DFT results

compound, space group, method, magnetic moment per atom [Bohr magnetons per atom]
Tl₂SeS, Fmmm, r²SCAN, 0.00